According to r2SCAN on HSE06 geometries, a calcium–calcium defect pair (CaGa–CaGa) in α-gallium(III) nitride (charge -1, spin 1/2, about Cs symmetry, nucleus: Ga with 4 N at 1.94 to 1.95 Å, 4.49 Å from the atom with the most spin, mean of 2 alike) (remark: the isotropic part lacks core polarization; in a test radical the isotropic part was over 25% off the all-electron value) has a gallium-69 contact hyperfine constant of -4.40 MHz and a Ga-69 dipolar hyperfine constant A_dip (A∥ = A_iso + 2A_dip) of 0.27 MHz.
At the HSE06 on r2SCAN geometries level, Ni on Ga's site at the Ga core of the 30° Shockley partial in GaAs [F-43m] (Burgers vector 1/6⟨112⟩, line along ⟨110⟩, glide plane (111), core structure: glide set, with its core atoms paired along the line, one defect per 16.0 Å of line) (remark: the same calculation in r2SCAN missed its lab check in Si) shows an Eb to the dislocation (Eb > 0 attractive), EF at midgap, q_core = 0, q_bulk = -1 of 0.38 eV, a dislocation binding energy of the defect with charge 0, positive if attractive of 0.95 eV and a dislocation binding energy of the defect with charge -1, positive if attractive of 0.03 eV.
At the HSE06 on r2SCAN geometries level, an O atom (bonded to 3 In and 1 Zn; 2.63 Å from the defect) at an O vacancy holding two H (charge +2; as one H on metal and a hydroxyl; the missing O was bonded to 4 Zn; nearest metals Zn at 1.9 Å, Zn at 1.9 Å, Zn at 2.0 Å, Zn at 2.0 Å and Ga at 3.6 Å) in amorphous mixed oxide of indium, gallium and zinc in the atomic proportions 5:1:6 (remark: such values missed their lab check; a learned potential made the glass) shows a ¹⁷O QCC (C_Q) of 4.28 MHz.
At the r2SCAN with HSE06 band edges level, a titanium interstitial (Ti_i) in Ga3AlP4 [P-43m] (ordered phase of the alloy) (remark: a lower state may be missing; such peaks were too low in GaN) shows a luminescence peak if a centre of charge +2 captures an electron radiatively of 1.49 eV.